Calculated properties

We ran DD-PBE0 on HSE06 geometries on an Al_{In}-Zn_{In} pair in bixbyite In₂O₃ (charge 0, spin 1/2, on the In site with 6 O at a mean 2.18 Å and the In site with 6 O at a mean 2.19 Å, about C1 symmetry, nucleus: In with 6 O at 2.11 to 2.28 Å, 4.69 Å from the atom with the most spin) (remark: a lower, rearranged state exists; the isotropic part lacks core polarization) and found that its ¹¹⁵In isotropic hyperfine constant is -35.8 MHz and its axial component of the ¹¹⁵In hyperfine tensor, (A∥ − a_iso)/2 is 2.44 MHz.